Computed values

[DFT-PBE] hexagonal N4NbSc2Ta (No. 187), P-6m2 ordered phase, 20% dissimilar pairs: ΔEf = -1.48 eV/atom
[r2SCAN+D3(BJ)] gold, uniaxially strained by +1.6% along [001]: DOS within ~0.2 eV of EF = 0.269 states/eV per atom, average electron speed at the Fermi level = 14.35 10⁵ m/s, E_strained − E_unstrained = 0.524 meV atom⁻¹, uniaxial normal stress (compression negative) = 0.654 GPa
[WC] GaAl2P3 (P3m1): computed energy gap = 1.43 eV
[DFT-PBEsol] Ba3Zr2O7 (I4/mmm), +1.5% shear strain between [110] and [001] (remark: doubtful): reciprocal of the direction-averaged inverse hole effective mass = 1.348 m_e